Simulation summary

| Formula | Space group | Case | Method | Remark | Result |
|---|---|---|---|---|---|
| TiWRhAl3 | Amm2, no. 38 | - | GAM | - | heat of formation -0.37 eV atom⁻¹ |
| Al2BP3 | P3m1 | +3% uniaxial strain along [0001], other dimensions held | hybrid DFT (HSE06) | - | calculated band gap 1.71 eV |
| TiNbSe4 | P-3m1, no. 164 | - | HSE06+D3(BJ) | - | wavenumber of the lowest-lying optical phonon at the Brillouin zone centre (negative if imaginary) 41.11 cm-1 |
| MoAgNi2 | I4/mmm | - | DFT (r2SCAN) | doubtful | free-carrier plasma energy in the c direction 3.465 eV |
| Cd5MgS5Se | P3m1, no. 156 | - | PET-MAD-S 1.6 (machine-learned potential) | - | lattice thermal conductivity at 300 K, averaged over x, y and z 7.809 W m-1 K-1; lattice thermal conductivity perpendicular to the c axis at 300 K 8.272 W m-1 K-1; κ_L along the c axis at 300 K 6.884 W m-1 K-1; orientation-averaged phonon thermal conductivity at 300 K for isotopically pure material 8.107 W m-1 K-1 |
| Rb2ZnGeTe4 | I-42m, no. 121 | - | DFT-LDA | - | atomic volume 31.6 A^3/atom |
| Cs2RbInI4 | P2/m, no. 10 | - | PET-OMat-S+D3(BJ) (machine-learned potential) | without LO-TO splitting | highest optical phonon frequency at Γ 83 cm-1 |
| RbAgS | P-6m2 | - | MS0 | - | electron effective mass 0.12 mₑ |